Calculated properties

Crystal & Symmetry & Functional & E_f [eV atom⁻¹] \\
\hline
Ba2AsN2 & C2/m & r2SCAN+rVV10 & -0.89 \\
Sr2CuAgN & P4/mmm & r2SCAN meta-GGA & -0.35 \\
β-NiZn & Pm-3m & r2SCAN meta-GGA & -0.24 \\
Rb3CuNi2F9 & C2/m & r2SCAN+U & -2.55 \\
CsCu2PtCl8 & R-3 & r2SCAN+U+rVV10 & -0.92 \\
ZnBeS2 & Pmc21 & r2SCAN meta-GGA & -1.08 \\
MgMnAu4Al2 & R-3m & r2SCAN meta-GGA & -0.43 \\
Na3B6O10Cl & P212121 & r2SCAN meta-GGA & -2.51 \\
La6GaAl & I4/mmm & r2SCAN meta-GGA & -0.26 \\
BaPd4BiP2 & P4/mmm & r2SCAN meta-GGA & -0.63 \\
Ac3PaP2N8 & P-3m1 & r2SCAN meta-GGA & -1.48 \\
CuAu5Ge & C2/c & r2SCAN meta-GGA & 0.07 \\
FeCoPt6 & P4/mmm & r2SCAN meta-GGA & -0.22 \\
Cs4TlPb3F12 & Im-3m & r2SCAN meta-GGA & -2.60 \\
Hf2FePd9 & P4/mmm & r2SCAN meta-GGA & -0.65 \\
Na2Mn2RhO6 & C2/m & r2SCAN+U & -1.77 \\